Simulation summary

Crystal; System; Theory; Bader charge of the reacting Ga atom at the transition state [e]; Bader charge of the reacting C atom at the transition state [e]; Bader charge of the reacting N atom at the transition state [e]; Bader charge of the reacting H atom at the transition state [e]
H-passivated GaN(0001), except at the reaction site; "reaction NH3(g) + CH3* → NH2* + CH4(g) (exchange with a surface group; the molecule's H atom bonds to the surface group's C atom, and the rest of the molecule stays on the surface) at a surface Ga atom, θ_H = 0.75 ML, neighbouring Ga site occupied by H, cell area 1.05 nm²"; r2SCAN+rVV10; 1.64; -0.43; -1.26; 0.33